Simulation summary

crystal	space group	method	result
ordered K0.25Na0.75AlSiO4	I-4, tetragonal	r2SCAN	formation energy per atom -2.97 eV/atom
erbium niobium carbide (ErNb4C5)	P-1, triclinic	r2SCAN	bulk elastic modulus 270 GPa